Simulation summary

compound & system & theory & isotropic ¹³C hyperfine coupling a [MHz] & axial ¹³C hyperfine coupling b (A∥ = a + 2b) [MHz] & net spin on the atom (in its Voronoi cell) [electrons] \\
\hline
4H-SiC & defect pair of a chlorine-for-carbon substitution and an interstitial oxygen atom, 4H polytype, charge 0, spin 1/2, on the quasi-cubic site of C, about Cs symmetry, nucleus: C with 4 Si at 1.85 to 1.89 Å, 1.85 Å from the atom with the most spin, mean of 2 alike & DD-PBE0 on HSE06 geometries & 58.7 & 1.84 & 0.036 \\